Calculated properties

Task: estimate the WC result for V$_\text{Cu}^{0}$ in hexagonal PdAu$_3$Cu$_2$In$_3$ (space group P-62m, No. 189) (27-atom cell).
Answer: density of electronic states g(E) within roughly 0.4 eV on either side of the Fermi level 0.359 states/eV per atom